AgIrMo5Ti in Pmm2, neutral V_Ag center, pure-element reservoirs, 32-atom supercell / OFR2 (remark: doubtful: it includes the strain energy of another functional's geometry) / formation energy: 1.61 eV
magnesium orthogermanate in Fddd, neutral V_Ge center, pure-element reservoirs, 28-atom supercell / DFT (PBEsol) / formation energy: 11.14 eV
Al8Zr3Y in R3m, neutral B_i center, pure-element reservoirs, 36-atom supercell / DFT (r2SCAN) / formation energy: 1.98 eV
PdIr2Si2 in P4/mbm, neutral V_Ir center, pure-element reservoirs, 40-atom supercell / rev-vdW-DF2 (remark: doubtful: it includes the strain energy of another functional's geometry) / formation energy: 0.93 eV
PdLaMgSi2 in I-4m2, neutral H_i center, pure-element reservoirs, 25-atom supercell / hybrid DFT (HSE06) (remark: doubtful: it includes the strain energy of another functional's geometry) / formation energy: 0.37 eV
TlAgS in Pnma, neutral Tl_i center, pure-element reservoirs, 24-atom supercell / DFT (PBEsol) / formation energy: 1.27 eV
K2NaInP2 in C2/c, neutral P interstitial, 24-atom cell, from the pure elements / MACE-MPA-0 (machine-learned potential) / formation energy: 0.55 eV
Hf2Se3 in P2_1/m, neutral Se_i center, Se-rich environment, 30 atoms per supercell / rMS-RPBEl (remark: doubtful: it includes the strain energy of another functional's geometry) / formation energy: 1.72 eV
Sn2TaZrSe8 in P2/m, neutral Zr_i center, pure-element reservoirs, 36-atom supercell / HSE06+D3(BJ) (remark: doubtful: it includes the strain energy of another functional's geometry) / formation energy: -2.66 eV
AlGa7Se5S3 in P3m1, neutral V_Se center (site 1 of 5), pure-element reservoirs, 48-atom supercell / PBEsol+D3(BJ) (remark: doubtful: it includes the strain energy of another functional's geometry) / formation energy: 3.26 eV
PtTe2 in Pa-3, neutral Pt vacancy, 24-atom cell, Pt-rich / DFT (PBEsol) (remark: doubtful) / formation energy: 0.60 eV
Au3K3As2 in R-3m, neutral V_As center, pure-element reservoirs, 32-atom supercell / optB88-vdW (remark: doubtful: it includes the strain energy of another functional's geometry) / formation energy: 2.16 eV
SnSi6 in C2/m, neutral Si_i center, Sn-rich environment, 42 atoms per supercell / DFT (PBEsol) / formation energy: 2.74 eV
AlHf4C2Se in P-6m2, neutral V_Se center, pure-element reservoirs, 32-atom supercell / MS-PBEl (remark: doubtful: it includes the strain energy of another functional's geometry) / formation energy: 3.38 eV
KGa in Pnma, neutral H interstitial, 32-atom cell, Ga-rich / DFT (r2SCAN) / formation energy: -0.02 eV
Al6Rh2CoRu3 in Cmmm, neutral V_Ru center (site 2 of 2), pure-element reservoirs, 36-atom supercell / DFT (r2SCAN) (remark: doubtful) / formation energy: 2.08 eV
Sc2PdZn5 in P21/m, neutral Pd vacancy, 32-atom cell, from the pure elements / hybrid DFT (HSE06) (remark: doubtful: it includes the strain energy of another functional's geometry) / formation energy: 1.73 eV
Nb2Ti2C3 in P-1, neutral Nb_Ti center, pure-element reservoirs, 28-atom supercell / DFT (r2SCAN) / formation energy: 0.39 eV
Cd3STe2 in P3m1, neutral V_S center (site 1 of 2), pure-element reservoirs, 48-atom supercell / PET-MAD-S 1.6 (machine-learned potential) / formation energy: 2.77 eV
Sn2Rb2O3 in R-3m, neutral V_Rb center (site 2 of 2), pure-element reservoirs, 28-atom supercell / DFT-LDA (remark: doubtful: it includes the strain energy of another functional's geometry) / formation energy: 3.31 eV
Cs2AgFeCl6 in Fm-3m, neutral Ag interstitial, 40-atom cell, from the pure elements / r2SCAN+rVV10 (remark: not the ground state) / formation energy: 1.26 eV
GaNiPt2 in P4/mmm, neutral Pt_Ga center, pure-element reservoirs, 32-atom supercell / DFT (r2SCAN) / formation energy: 1.33 eV
Ni4Co3W in I4/mmm, neutral V_W center, pure-element reservoirs, 32-atom supercell / DFT (PBEsol) / formation energy: 2.00 eV
CaGeN in P4/nmm, neutral V_Ca center, pure-element reservoirs, 24-atom supercell / vdW-DF3-opt1 (remark: doubtful: it includes the strain energy of another functional's geometry) / formation energy: 4.09 eV